First-principles data

crystal & case & functional & remark & ECN_av(Dy) & average bond length d$_{avg}$ at the Dy site [Å] & mean Dy Bader charge [e] & nearest-neighbor Dy–Dy distance [Å] & minimum distance between Dy and the oxygen vacancy [Å] & mean Δ(bond vector) far from dopants [Å] \\
\hline
freestanding anatase (I41/amd) TiO$_2$ (101) slab with 6 cation layers & 2 × 1 lateral supercell, no passivation, Dy_Ti ×2 and V_O ×1 per 39 Å² cell, dopants in the mid-slab layers & r²SCAN+rVV10 & not checked against measurements & 5.55 & 2.244 & 2.14 & 3.46 & 0.95 & 0.05 \\